Calculated properties

Task: estimate the a mean-field microkinetic model on RPBE//rev-vdW-DF2 (worse than guessing on published processes) result for thermal ALD of Rh on Rh(111) from Rh(Me-amd)(CO)2, then HCHO (doses: 10 Pa for 2 s then 100 Pa for 10 s, with 5 s purges, Me-amd: N,N'-dimethylacetamidinate) (remark: this model missed its lab check; the model has no sink for the precursor's carbon, so any that stays limits growth; near this end, may be a numerical spike; near this end, growth that counts as self-limited may still rise with the dose).
Answer: ALD window lower temperature limit, 50–400 °C scan 150 °C

Q: What does a mean-field microkinetic model on r²SCAN+rVV10//rev-vdW-DF2 (worse than guessing on published processes) give for Ru growth on Ru(0001) by thermal ALD with (2,3-dimethyl-1,3-butadiene)Ru(CO)3, NH3 and H2 pulsed in that order (doses: 10 Pa for 2 s then 100 Pa for 10 s then 100 Pa for 10 s, with 5 s purges, dmbd: 2,3-dimethylbutadiene) (remark: this model missed its lab check; the model has no sink for the precursor's carbon, so any that stays limits growth)?
A: The ALD window lower temperature limit, 50–400 °C scan is 300 °C.